First-principles data

G0W0@ωB97X-D3(BJ)//ωB97X-D3(BJ) run on gaseous BMe2, name: dimethylboron (remark: not checked against measurements) finished: binding energy of occupied level 7 (counted from the highest, with levels of like energy grouped) = 15.1 eV, binding energy of occupied level 8 (counted from the highest, with levels of like energy grouped) = 15.5 eV, binding energy of occupied level 9 (counted from the highest, with levels of like energy grouped) = 22.5 eV, binding energy of occupied level 10 (counted from the highest, with levels of like energy grouped) = 23.3 eV